Computed values

Crystal  Symmetry  System  Method  Median free path ℓ of the phonons that carry heat [nm]  Thermal-conductivity-weighted median phonon group velocity [km/s]  Median lifetime of the phonons responsible for heat conduction [ps]
AsTe  P-1, #2  at 300 K  r²SCAN+rVV10  11  1.4  7.3
magnesium bismuthate  P42/mnm, #136  at 600 K  DFT (r2SCAN)  33  2.8  9.9
SrV2O5  Pmmn, #59  at 300 K  r²SCAN+U  29  3.0  9.8
brannerite-type magnesium metavanadate  -  at 600 K  r²SCAN+rVV10  4.0  3.4  1.1
CsTe2O6  R-3m, #166  at 300 K  DFT (r2SCAN)  11  2.5  4.4
CaSc2Te4  P2/m, #10  at 300 K  r²SCAN+rVV10  26  1.7  17
strontium pyroborate  P21/c, #14  at 600 K  DFT (r2SCAN)  10  2.8  3.7
cubic gallium(III) arsenide  -  at 600 K  DFT (r2SCAN)  78  2.7  28
BaLaSi4N7  P63mc, #186  at 600 K  DFT (r2SCAN)  16  3.4  3.7
dicopper oxide  I41/amd, #141  at 300 K  DFT (r2SCAN)  1.9  2.6  0.86
Li7VN4  P42/nmc  at 300 K  DFT (r2SCAN)  13  5.7  2.0
CeSF  P4/nmm  at 600 K  DFT (r2SCAN)  8.9  2.6  3.2